Simulation summary

compound, space group, case, method, remark, result, measured
CsYTeSe, R3m, on the lattice of CsAcTeSe, r2SCAN meta-GGA, -, lowest zone-center optical phonon frequency (negative if imaginary) 37.51 cm⁻¹; average electronic part of the relative permittivity 5.021; polarization-averaged long-wavelength refractive index 2.241; optical anisotropy Δn (n_e − n_o) -0.283, -
Pb3SnTe4, No. 166, -, r2SCAN meta-GGA, doubtful, hole effective mass m_h* harmonically averaged over directions 0.106 mₑ, -
Pd4Ni, No. 71, with the lattice vectors of Rh4Ni, r2SCAN meta-GGA, -, average nearest-neighbor distance 2.581 Å; average of the 12 shortest interatomic distances from the Pd site 2.655 Å, -
YAlO3, R-3c, -, HSE06+BSE, -, real part of the complex refractive index at 589 nm with excitonic effects 2.083, "YAlO3 (Pnma): refractive index = 1.95 (298 K, Ce-activated)"